{"compound": "bcc Mo symmetric tilt Σ9 (221)/[1-10] GB with Cl solute", "system": "0.89 nm² per solute atom", "method": "r2SCAN", "remark": "not checked against measurements", "surface segregation energy from a substitutional site in bulk Mo, solute left at its as-cleaved site (negative if bound) [eV]": -6.35}